r²SCAN gives trigonal Ni₂YLaP₂ [P-3m1] (remark: metallic, and in good metals electrons carry most of the heat) a bulk over shear modulus of 2.09, a longitudinal sound speed of 5.66 km/s, a transverse sound speed of 3.06 km/s, a mean sound speed of 3.41 km/s, a Debye temperature of 388 K and a minimum lattice thermal conductivity of 0.96 W/(m K).
r²SCAN predicts that hexagonal Mn₄Te₃Se [P-6m2] has a bulk over shear modulus of 2.40, a longitudinal sound speed of 3.83 km/s, a transverse sound speed of 1.98 km/s, a mean sound speed of 2.22 km/s, a Debye temperature of 231 K and a minimum lattice thermal conductivity of 0.53 W/(m K).